Calculated properties

When an Au_{Fe} center in tetragonal Fe2B (1 in 16) is calculated with HSE06 (remark: doubtful: it includes the strain energy of another functional's geometry), the substitutional energy is 1.75 eV.
We ran OFR2 on a C_{N} center (next to 1 Hf and 5 Ti) in HfTi3N4 (space group I4/mmm) (1 in 16) (remark: doubtful: it includes the strain energy of another functional's geometry) and found that its substitutional energy is 1.56 eV.
When a Lu_{Nb} center in L12 NbRu3 (space group Pm-3m) (1 in 8) is calculated with r²SCAN (remark: doubtful), the substitutional energy is 0.89 eV.
We ran HSE06+D3(BJ) on a Se_{S} center (site 4 of 5) in Ga8Te3S5 (space group P1) (1 in 10) (remark: doubtful: the cell isn't fully relaxed) and found that its substitutional energy is 0.23 eV.
We ran LDA on Ta substituting for W (site 1 of 2) in W2Ru5Co (space group Amm2) (1 in 8) (remark: doubtful: it includes the strain energy of another functional's geometry) and found that its substitutional energy is -0.31 eV.
We ran r²SCAN on a Re_{Al} center (next to 1 N) in Al6C3N2 (space group R-3m) (1 in 24) and found that its substitutional energy is 4.25 eV.
When Ru substituting for Fe in CaIrFeGe2 (space group I-4m2) (1 in 5) is calculated with PBEsol, the substitutional energy is -0.52 eV.
When a Ta_{Zr} center in 1T-ZrTe2 (1 in 9) is calculated with OFR2 (remark: doubtful: it includes the strain energy of another functional's geometry), the substitutional energy is 2.02 eV.